First-principles data

At the PET-OMAD-S (machine-learned potential) level, Zr2TiCN2 (P3m1) shows a G_VRH of 154.7 GPa, an isotropic Young's modulus in the Voigt–Reuss–Hill (VRH) scheme of 380.9 GPa, a second-order elastic constant C11 of 425.1 GPa, a second-order elastic constant C12 of 124.6 GPa, a second-order elastic constant C13 of 153.9 GPa and a second-order elastic constant C33 of 409.9 GPa. At the PET-MAD-S 1.6 (machine-learned potential) level, CaAu4P2 (Cmmm) shows a G_VRH of 7.68 GPa, an isotropic Young's modulus in the Voigt–Reuss–Hill (VRH) scheme of 22.45 GPa, a Poisson's ratio (Hill) of 0.461, a speed of sound (longitudinal, polycrystalline) of 3.058 km/s, a polycrystalline shear wave velocity of 0.820 km/s and a Debye characteristic temperature from elastic data of 105.4 K. According to MACE-MPA-0 (machine-learned potential), AgAuIn8 (C222) has a G_VRH of 4.81 GPa, an isotropic Young's modulus in the Voigt–Reuss–Hill (VRH) scheme of 13.88 GPa, a Poisson's ratio (Hill) of 0.442, a speed of sound (longitudinal, polycrystalline) of 2.426 km/s, a polycrystalline shear wave velocity of 0.781 km/s and a Debye characteristic temperature from elastic data of 89.65 K. According to PET-OMat-S (machine-learned potential), Cr3FeCo4 (I4/mmm) has a G_VRH of 126.1 GPa, an isotropic Young's modulus in the Voigt–Reuss–Hill (VRH) scheme of 295.8 GPa, a Poisson's ratio (Hill) of 0.173, a speed of sound (longitudinal, polycrystalline) of 6.115 km/s, a polycrystalline shear wave velocity of 3.847 km/s and a Debye characteristic temperature from elastic data of 568.6 K. At the PET-OMat-S (machine-learned potential) level, VCuIn2 (P4/mmm) shows a G_VRH of 44.97 GPa, an isotropic Young's modulus in the Voigt–Reuss–Hill (VRH) scheme of 116.6 GPa, a second-order elastic constant C11 of 147.2 GPa, a second-order elastic constant C12 of 50.16 GPa, a second-order elastic constant C13 of 82.00 GPa and a second-order elastic constant C33 of 138.6 GPa. At the PET-OMat-S (machine-learned potential) level, 4H-SiC shows a G_VRH of 185.0 GPa, an isotropic Young's modulus in the Voigt–Reuss–Hill (VRH) scheme of 430.0 GPa, a second-order elastic constant C11 of 484.0 GPa, a second-order elastic constant C12 of 102.8 GPa, a second-order elastic constant C13 of 49.28 GPa and a second-order elastic constant C33 of 537.5 GPa. As measured, it has a Young's modulus of 440 GPa (mixed 4H and 6H, ceramic, 1 wt% C added, 0.22 wt% O in powder, mainly 6H), a C11 of 502 GPa (hexagonal (4H, 6H), single crystal, one value given for both 4H and 6H), a C12 of 95 GPa (hexagonal (4H, 6H), single crystal, one value given for both 4H and 6H), a C13 of 52 GPa (4H, 300 K) and a C33 of 565 GPa (hexagonal (4H, 6H), single crystal, one value given for both 4H and 6H). As measured, SiC (α, P63mc) has a shear modulus of 197 GPa. At the PET-MAD-S 1.6 (machine-learned potential) level, Hf2Pd3Au4 (C2/m) shows a G_VRH of 50.71 GPa, an isotropic Young's modulus in the Voigt–Reuss–Hill (VRH) scheme of 137.5 GPa, a Poisson's ratio (Hill) of 0.356, a speed of sound (longitudinal, polycrystalline) of 3.760 km/s, a polycrystalline shear wave velocity of 1.779 km/s and a Debye characteristic temperature from elastic data of 232.4 K. According to PET-MAD-S 1.6 (machine-learned potential), AuAl (P21/m) (remark: doubtful: it relaxed to a cell whose proportions differ from the given one's by over 8%) has a G_VRH of 26.09 GPa, an isotropic Young's modulus in the Voigt–Reuss–Hill (VRH) scheme of 72.56 GPa, a Poisson's ratio (Hill) of 0.391, a speed of sound (longitudinal, polycrystalline) of 3.694 km/s, a polycrystalline shear wave velocity of 1.564 km/s and a Debye characteristic temperature from elastic data of 203.0 K.